1. MnBa₂B₆O₁₂ (R-3, rhombohedral): r2SCAN+U computed minimum vertical gap between the valence and conduction bands 4.39 eV
2. (0001) Re₂Sc surface (P6₃/mmc, hexagonal), outermost layer Re, subsurface Sc: r²SCAN WF 3.31 eV
3. (111) SnLa₆O₁₂ surface (P-1, triclinic), outermost layer 3 O, subsurface O: r²SCAN outward relaxation of surface O atoms relative to the slab center -0.17 Å
4. GdNbO4 (C2/c), (110) surface, ending in GdO over O: r²SCAN outward relaxation of surface O atoms relative to the slab center 0.16 Å, outward relaxation of surface Gd atoms relative to the slab center -0.30 Å
5. (010) CuCo₃P₄O₁₆ surface (Pm, monoclinic), outermost layer 2 O, subsurface Co₂P₂O₄, 2 O and 2 O and, on the other side, outermost layer O, subsurface O and CuCoP₂O₄: r²SCAN averaged surface energy E_surf 0.35 J m-2, azimuthally averaged mean surface stress (tensile > 0) 0.7 N/m
6. InSb-I, In-site Mg: r2SCAN+rVV10 with HSE06 band edges E(0/−) - E_VBM 0.02 eV, E_CBM - E(0/−) 0.35 eV [lab value: InSb (F-43m): defect level above the valence band = 0.0099 eV (for Mg, acceptor)]
7. Cd₂SO₆H₂ (C2/c, monoclinic), Cd-site Mg, in the growth limit that most favours this defect: r2SCAN with HSE06 band edges formation energy with the Fermi level at midgap 0.12 eV
8. Y₂SrO₄ (Fd-3m, cubic), O-site N: HSE06 E(2+/+) - E_VBM 1.30 eV, E_CBM - E(2+/+) 3.97 eV, E(+/0) - E_VBM 1.40 eV, E_CBM - E(+/0) 3.87 eV, E(0/−) - E_VBM 2.28 eV, E_CBM - E(0/−) 3.00 eV